W2HfTiN4 (Pmm2, no. 25) was studied in HSE, where its computed band-gap energy equals 0.00 eV.